Calculated properties

Compound	Symmetry	System	Functional	Remark	Result
GeSnO$_4$	P2$_1$/c, #14	-	MACE-MPA-0 (machine-learned potential)	-	ΔE$_f$ -1.77 eV/atom
Rh$_2$PtIn	P4/mmm, #123	Pt$_{Rh}^{0}$ defect, cell size N$_{atoms}$ = 32	r²SCAN	-	mean outward NN displacement Δr around the defect 0.013 angstrom; maximum host-atom displacement 0.018 angstrom
IrRhZnSn	F-43m, #216	-	PBEsol	without LO-TO splitting	highest phonon wavenumber at q = 0 (without LO–TO splitting) 194 cm-1
In$_3$GaSe$_3$S	-	free-standing 2D crystal	HISS	-	conduction band minimum below the vacuum level 4.08 eV